Computed values

Crystal, Space group, Method, Distance to the next valence band [eV]
Rb2LaDyS4, P2/m, r²SCAN+rVV10, 0.00